DFT results

1. cubic Y2O3 (space group Ia-3), F on O's site, charge 0, spin 1/2, about C1 symmetry, nucleus: O with 4 Y at 2.21 to 2.29 Å, 2.21 Å from the atom with the most spin: DD-PBE0 on HSE06 geometries (remark: this charge is never the stable one) ¹⁷O Fermi contact term -13.2 MHz, anisotropic part b of the ¹⁷O hyperfine interaction (A∥ = a_iso + 2b) -3.64 MHz, ¹⁷O quadrupole coupling constant 0.79 MHz, Voronoi spin population of the atom 0.060 electrons
2. α-quartz silicon(IV) oxide (space group P3₂21), B_Si-Al_Si, charge -1, spin 1/2, about C1 symmetry, nucleus: O with 1 B at 1.44 Å and 1 Si at 1.60 Å, 2.3 Å from the atom with the most spin: r2SCAN on HSE06 geometries (remark: HSE06, which gave the structure, may spread the hole too far; in a test radical the isotropic part was over 25% off the all-electron value) ¹⁷O Fermi contact term -24.3 MHz, anisotropic part b of the ¹⁷O hyperfine interaction (A∥ = a_iso + 2b) -17.7 MHz
3. wurtzite ZnO (space group P63mc), N on O's site next to a vacancy of O, charge +2, spin 1/2, about Cs symmetry, nucleus: O with 4 Zn at 1.89 to 2.01 Å, 3.24 Å from the atom with the most spin, mean of 2 alike: DD-PBE0 on HSE06 geometries ¹⁷O Fermi contact term -0.76 MHz, anisotropic part b of the ¹⁷O hyperfine interaction (A∥ = a_iso + 2b) -2.51 MHz, ¹⁷O quadrupole coupling constant -0.99 MHz, Voronoi spin population of the atom 0.011 electrons
4. monoclinic hafnium(IV) oxide, Oᵢ-Si_Hf, charge -1, spin 1/2, about C1 symmetry, nucleus: O with 1 O at 1.98 Å and 3 Hf at 2.14 to 2.16 Å, with the most spin: r2SCAN on HSE06 geometries (remark: this charge is never the stable one; in a test radical the isotropic part was over 25% off the all-electron value) ¹⁷O Fermi contact term -82.3 MHz, anisotropic part b of the ¹⁷O hyperfine interaction (A∥ = a_iso + 2b) -73.7 MHz
5. α-aluminum(III) oxide (space group R3̄c), N_O center, charge 0, spin 1/2, about C2 symmetry, nucleus: O with 4 Al at 1.86 to 1.97 Å, 2.87 Å from the atom with the most spin, mean of 2 alike: r2SCAN on HSE06 geometries (remark: in a test radical the isotropic part was over 25% off the all-electron value) ¹⁷O Fermi contact term -3.92 MHz, anisotropic part b of the ¹⁷O hyperfine interaction (A∥ = a_iso + 2b) -2.70 MHz
6. monoclinic gallium sesquioxide, F_O-C_O, charge 0, spin 1/2, on the O site with 3 Ga at a mean 1.91 Å and the O site with 3 Ga at a mean 1.87 Å, about C1 symmetry, nucleus: O with 3 Ga at 1.84 to 1.95 Å, 2.81 Å from the atom with the most spin: PBEsol on HSE06 geometries (remark: this charge is never the stable one) ¹⁷O Fermi contact term -27.1 MHz, anisotropic part b of the ¹⁷O hyperfine interaction (A∥ = a_iso + 2b) -7.60 MHz, ¹⁷O quadrupole coupling constant 6.24 MHz, Voronoi spin population of the atom 0.054 electrons
7. rutile GeO2 (space group P42/mnm), N on O's site next to interstitial H, charge +1, spin 1/2, about Cs symmetry, nucleus: O with 3 Ge at 1.88 to 1.91 Å, 2.68 Å from the atom with the most spin, mean of 2 alike: HSE ¹⁷O Fermi contact term -1.65 MHz, anisotropic part b of the ¹⁷O hyperfine interaction (A∥ = a_iso + 2b) -2.49 MHz, ¹⁷O quadrupole coupling constant 7.73 MHz, quadrupole asymmetry parameter 0.09, Voronoi spin population of the atom 0.011 electrons, p contribution to the site's PAW-sphere spin magnetisation 0.009 electrons
8. periclase (magnesium monoxide), P_O center, charge 0, spin 1/2, about D3d symmetry, nucleus: O with 6 Mg at 2.09 to 2.10 Å, 5.95 Å from the atom with the most spin, mean of 6 alike: PBEsol on HSE06 geometries ¹⁷O Fermi contact term -0.67 MHz, anisotropic part b of the ¹⁷O hyperfine interaction (A∥ = a_iso + 2b) -0.49 MHz, ¹⁷O quadrupole coupling constant 0.10 MHz, Voronoi spin population of the atom 0.003 electrons
9. rutile titanium(IV) oxide, Hᵢ-Hᵢ, charge +1, spin 1/2, about C1 symmetry, nucleus: O with 3 Ti at 1.85 to 2.04 Å, 2.04 Å from the atom with the most spin: DD-PBE0 on HSE06 geometries (remark: this charge is never the stable one) ¹⁷O Fermi contact term 5.18 MHz, anisotropic part b of the ¹⁷O hyperfine interaction (A∥ = a_iso + 2b) -2.66 MHz, Voronoi spin population of the atom 0.013 electrons
10. monoclinic zirconium(IV) oxide, Cu_Zr center, charge +2, spin 3/2, about C1 symmetry, nucleus: O with 3 Zr at 2.19 to 2.27 Å, 6.23 Å from the atom with the most spin: r2SCAN on HSE06 geometries (remark: a lower, rearranged state exists; the ground state is unsure; in a test radical the isotropic part was over 25% off the all-electron value) ¹⁷O Fermi contact term -27.3 MHz, anisotropic part b of the ¹⁷O hyperfine interaction (A∥ = a_iso + 2b) -34.4 MHz
11. ordered Hf₀.₅Zr₀.₅O₂ (space group Pc), C_O center, polar orthorhombic phase, Hf and Zr in alternate (001) planes, charge -1, spin 1/2, on the O site with 2 Hf and 2 Zr at a mean 2.19 Å, about C1 symmetry, nucleus: O with 2 Zr at 2.02 to 2.16 Å and 1 Hf at 2.15 Å, 2.84 Å from the atom with the most spin: r2SCAN on HSE06 geometries (remark: this charge is never the stable one; in a test radical the isotropic part was over 25% off the all-electron value) ¹⁷O Fermi contact term -6.95 MHz, anisotropic part b of the ¹⁷O hyperfine interaction (A∥ = a_iso + 2b) -2.87 MHz
12. cubic diindium trioxide, Cu_In center, charge -1, spin 1/2, on the In site with 6 O at a mean 2.19 Å, about C2 symmetry, nucleus: O with 1 Cu at 1.99 Å and 3 In at 2.18 to 2.21 Å, 1.99 Å from the atom with the most spin, mean of 2 alike: r2SCAN on HSE06 geometries (remark: in a test radical the isotropic part was over 25% off the all-electron value) ¹⁷O Fermi contact term -49.4 MHz, anisotropic part b of the ¹⁷O hyperfine interaction (A∥ = a_iso + 2b) -14.9 MHz
13. tetragonal strontium titanium trioxide (space group I4/mcm), Al_Ti center, charge 0, spin 1/2, about C1 symmetry, nucleus: O with 2 Ti at 1.95 to 2.01 Å and 2 Sr at 2.64 to 2.65 Å, 2.72 Å from the atom with the most spin: PBEsol on HSE06 geometries (remark: this charge is never the stable one; some of the distortion may be the host's own) ¹⁷O Fermi contact term -4.71 MHz, anisotropic part b of the ¹⁷O hyperfine interaction (A∥ = a_iso + 2b) -12.7 MHz, ¹⁷O quadrupole coupling constant -1.23 MHz, Voronoi spin population of the atom 0.082 electrons
14. hexagonal lanthanum sesquioxide, N_O center, charge 0, spin 1/2, on the O site with 6 La at a mean 2.73 Å, about D3d symmetry, nucleus: O with 4 La at 2.35 to 2.44 Å, 5.05 Å from the atom with the most spin, mean of 6 alike: HSE ¹⁷O Fermi contact term -1.46 MHz, anisotropic part b of the ¹⁷O hyperfine interaction (A∥ = a_iso + 2b) -0.84 MHz, ¹⁷O quadrupole coupling constant -0.51 MHz, quadrupole asymmetry parameter 0.04, Voronoi spin population of the atom 0.004 electrons, p contribution to the site's PAW-sphere spin magnetisation 0.004 electrons
15. sinoite (disilicon dinitride oxide), V_O-C_N, charge +2, spin 1/2, about C1 symmetry, nucleus: O with 2 Si at 1.61 to 1.63 Å, 2.77 Å from the atom with the most spin: PBEsol on HSE06 geometries ¹⁷O Fermi contact term -17.7 MHz, anisotropic part b of the ¹⁷O hyperfine interaction (A∥ = a_iso + 2b) -3.99 MHz, ¹⁷O quadrupole coupling constant -4.76 MHz, Voronoi spin population of the atom 0.027 electrons
16. indium gallium zinc oxide (space group P2/m), Hᵢ-Zn_Ga, Ga and Zn ordered in rows, charge +1, spin 1/2, about C1 symmetry, nucleus: O with 1 Ga at 1.94 Å and 2 Zn at 2.05 to 2.06 Å, with the most spin: DD-PBE0 on HSE06 geometries ¹⁷O Fermi contact term -50.9 MHz, anisotropic part b of the ¹⁷O hyperfine interaction (A∥ = a_iso + 2b) -115 MHz, ¹⁷O quadrupole coupling constant -11.5 MHz, Voronoi spin population of the atom 0.746 electrons
17. hafnium(IV) silicate (space group I4₁/amd), V_O-V_O, charge -3, spin 1/2, about C1 symmetry, nucleus: O with 1 Si at 1.62 Å and 2 Hf at 2.09 to 2.26 Å, 2.26 Å from the atom with the most spin: DD-PBE0 on HSE06 geometries ¹⁷O Fermi contact term -7.99 MHz, anisotropic part b of the ¹⁷O hyperfine interaction (A∥ = a_iso + 2b) -4.34 MHz, ¹⁷O quadrupole coupling constant -3.23 MHz, Voronoi spin population of the atom 0.045 electrons
18. 3C-SiC (space group F-43m), O on C's site, 3C polytype, charge +1, spin 1/2, about Td symmetry, nucleus: O with 4 Si at 1.99 to 2.02 Å, part of the defect, 1.99 Å from the atom with the most spin: DD-PBE0 on HSE06 geometries (remark: the cell is far too small for this state) ¹⁷O Fermi contact term -114 MHz, anisotropic part b of the ¹⁷O hyperfine interaction (A∥ = a_iso + 2b) 0.00 MHz, ¹⁷O quadrupole coupling constant 0.00 MHz, Voronoi spin population of the atom 0.020 electrons
19. β-Si3N4 (space group P63/m), O on N's site next to P on Si's site, charge -1, spin 1/2, on the N site with 3 Si at a mean 1.73 Å, about C1 symmetry, nucleus: O with 2 Si at 1.63 Å, part of the defect, 3.57 Å from the atom with the most spin: PBEsol on HSE06 geometries (remark: this charge is never the stable one) ¹⁷O Fermi contact term -0.92 MHz, anisotropic part b of the ¹⁷O hyperfine interaction (A∥ = a_iso + 2b) -0.20 MHz, ¹⁷O quadrupole coupling constant -5.38 MHz, Voronoi spin population of the atom 0.001 electrons